DFT results

r2SCAN gives tetragonal Ga1 La1 Ni1 Rh1 Sb1 in No. 129 a CIELAB lightness of 74, a CIELAB red-green coordinate a* of 3, a yellowness (b*) of 4 and a CIELAB chroma of 5. r2SCAN predicts that Pt5Au in P4/mmm has a CIELAB lightness of 88, a CIELAB red-green coordinate a* of 0.00, a yellowness (b*) of 5 and a CIELAB chroma of 5. r2SCAN predicts that tetragonal La1 Mg4 Ni2 in No. 136 has a CIELAB lightness of 83, a CIELAB red-green coordinate a* of 2, a yellowness (b*) of -3 and a CIELAB chroma of 4. r2SCAN predicts that PrOs2Si2 in I4/mmm has a CIELAB lightness of 69, a CIELAB red-green coordinate a* of 0.00, a yellowness (b*) of 2 and a CIELAB chroma of 2. r2SCAN gives tetragonal Al5 La1 Y4 in No. 123 a CIELAB lightness of 83, a CIELAB red-green coordinate a* of 1, a yellowness (b*) of 1 and a CIELAB chroma of 2. r2SCAN gives tetragonal In4 Mg5 Sn1 in No. 123 a CIELAB lightness of 93, a CIELAB red-green coordinate a* of -2, a yellowness (b*) of 1 and a CIELAB chroma of 2. r2SCAN gives cubic Be13 Ca1 in No. 226 a CIELAB lightness of 80, a CIELAB red-green coordinate a* of -4, a yellowness (b*) of 7 and a CIELAB chroma of 8. r2SCAN predicts that rhombohedral In1 Mg3 Sc4 in No. 166 has a CIELAB lightness of 79, a CIELAB red-green coordinate a* of -2, a yellowness (b*) of 2 and a CIELAB chroma of 3. r2SCAN+rVV10 gives monoclinic Se3 Sn2 Te1 Y6 in No. 12 a CIELAB lightness of 67, a CIELAB red-green coordinate a* of -1, a yellowness (b*) of 1 and a CIELAB chroma of 2. r2SCAN gives Ti2Nb3Si4 in P21/c a CIELAB lightness of 76, a CIELAB red-green coordinate a* of 0.00, a yellowness (b*) of 3 and a CIELAB chroma of 3. r2SCAN predicts that tetragonal Au1 Ca6 In2 in No. 136 has a CIELAB lightness of 85, a CIELAB red-green coordinate a* of 1, a yellowness (b*) of 3 and a CIELAB chroma of 3. r2SCAN gives Zr4N5 in I4/m a CIELAB lightness of 58, a CIELAB red-green coordinate a* of -6, a yellowness (b*) of -11 and a CIELAB chroma of 12. r2SCAN predicts that LaAu3Bi in Cmcm has a CIELAB lightness of 81, a CIELAB red-green coordinate a* of -1, a yellowness (b*) of 7 and a CIELAB chroma of 7. r2SCAN predicts that hexagonal Al1 Cu3 Zr2 in No. 194 has a CIELAB lightness of 80, a CIELAB red-green coordinate a* of 1, a yellowness (b*) of 1 and a CIELAB chroma of 2. r2SCAN gives orthorhombic Ag2 Ge3 Y2 in No. 63 a CIELAB lightness of 76, a CIELAB red-green coordinate a* of 3, a yellowness (b*) of -1 and a CIELAB chroma of 3. r2SCAN+rVV10 gives monoclinic La6 S1 Se5 in No. 12 a CIELAB lightness of 57, a CIELAB red-green coordinate a* of 13, a yellowness (b*) of 10 and a CIELAB chroma of 17. r2SCAN+rVV10 gives tetragonal Ba2 Hg1 in No. 139 a CIELAB lightness of 79, a CIELAB red-green coordinate a* of 3, a yellowness (b*) of 5 and a CIELAB chroma of 6. r2SCAN predicts that Ba2Rh2Sn in C2/c has a CIELAB lightness of 76, a CIELAB red-green coordinate a* of 1, a yellowness (b*) of 5 and a CIELAB chroma of 5. r2SCAN predicts that Mg3Rh2Pt in P4/mmm has a CIELAB lightness of 83, a CIELAB red-green coordinate a* of -1, a yellowness (b*) of 6 and a CIELAB chroma of 6. r2SCAN predicts that orthorhombic Rh5 Sb3 Sr1 in No. 63 has a CIELAB lightness of 78, a CIELAB red-green coordinate a* of 4, a yellowness (b*) of 2 and a CIELAB chroma of 4. r2SCAN predicts that orthorhombic Ge3 Ho3 Ru2 in No. 63 has a CIELAB lightness of 72, a CIELAB red-green coordinate a* of 1, a yellowness (b*) of 1 and a CIELAB chroma of 1. r2SCAN predicts that tetragonal As4 Hf3 Sc1 in No. 139 has a CIELAB lightness of 66, a CIELAB red-green coordinate a* of -1, a yellowness (b*) of 0.00 and a CIELAB chroma of 1. r2SCAN gives MnFe2Zn in P4/mmm a CIELAB lightness of 80, a CIELAB red-green coordinate a* of 0.00, a yellowness (b*) of 4 and a CIELAB chroma of 4. r2SCAN gives cubic Mn1 Rh1 Zr2 in No. 225 a CIELAB lightness of 78, a CIELAB red-green coordinate a* of 4, a yellowness (b*) of 8 and a CIELAB chroma of 9.